Computed values

Calculations on tetragonal Ca1 Ce1 O2 Te1 (space group I4mm) with r²SCAN shifted to the HSE06 gap yield a zero-frequency electronic refractive index of 3.19, an electronic contribution to the dielectric constant of 10.2, a refractive index at 589 nm of 2.44, a long-wavelength Δn of 0.630, a birefringence at 589 nm of 0.909 and a direct absorption onset at α = 1 μm⁻¹ of 1.14 eV.

Calculations on orthorhombic Ag1 Cu1 Sr2 (space group Amm2) with r²SCAN yield an elastic stiffness constant C44 of 18.8 GPa, an elastic stiffness constant C55 of 19.9 GPa and an elastic stiffness constant C66 of 16.6 GPa.

Calculations on GdAuSe2 (space group P-421m) with r²SCAN yield a magnitude of the Gd spin magnetic moment with spin-orbit coupling of 6.95 μB.

Calculations on tetragonal Ge2 O4 Sn1 (space group P4_2/mbc) with r²SCAN yield a d_NN(Ge–O) of 1.98 angstrom and a d_NN(Sn–O) of 2.06 angstrom.

With r²SCAN+rVV10, we obtain for rhombohedral Bi1 Br6 Rb1 Tl2 (space group R3) a d_NN(Bi–Br) of 2.86 angstrom, a d_NN(Rb–Br) of 3.28 angstrom and a d_NN(Tl–Br) of 3.28 angstrom.

With r²SCAN+U shifted to the HSE06 gap, we obtain for orthorhombic F6 Fe1 Sn1 Tl2 (space group Pmmn) a zero-frequency electronic refractive index of 1.85, an electronic contribution to the dielectric constant of 3.42, a refractive index at 589 nm of 1.91, a long-wavelength Δn of 0.081, a birefringence at 589 nm of 0.103 and a direct absorption onset at α = 1 μm⁻¹ of 3.80 eV.

With r²SCAN, we obtain for tetragonal Lu2 O2 Po1 (space group I4/mmm) a d_NN(Lu–O) of 2.20 angstrom and a d_NN(Lu–Po) of 3.44 angstrom.

Calculations on tetragonal As4 Be2 Si1 Sn1 (space group I-4) with GW (G0W0@r²SCAN) yield a calculated min. direct gap of 1.92 eV, a quasi-particle pole strength at the valence band top of 0.78, a Z_CBM of 0.79, a calculated electronic band gap E_g with SOC included of 1.44 eV and a calculated smallest same-k valence-to-conduction gap with SOC of 1.81 eV.

With r²SCAN+rVV10, we obtain for CsCmTe4 (space group P4/nbm) a V/N of 37.5 Å^3/atom.

Calculations on monoclinic Mg1 Sc2 Sn3 (space group C2/c) with r²SCAN yield an EFG tensor eigenvalue V_zz for Sc of 0.61 ×10²¹ V/m², an EFG asymmetry parameter η at the Sc site of 0.79, a magnitude of the Sc quadrupole coupling constant of 3.27 MHz, a highest pure quadrupole resonance frequency of scandium of 0.653 MHz, an EFG tensor eigenvalue V_zz for Mg of 0.17 ×10²¹ V/m² and an EFG asymmetry parameter η at the Mg site of 0.16.

Calculations on monoclinic Ag5 Te6 (space group C2/m) with r²SCAN+rVV10 yield a V/N of 25.9 Å^3/atom.

With r²SCAN, we obtain for Sr2Co2P2N (space group C2/m) a maximum integrated spin magnetization within an atomic sphere of 1.17 μB.